{"formula": "O diffusion along the Σ19 (331)[1-10] symmetric tilt grain boundary in fcc Cu", "xc": "DFT-r2SCAN", "remark": "this method missed its lab check", "segregation energy relative to the most stable site in bulk Cu (negative = favourable) [eV]": -1.04}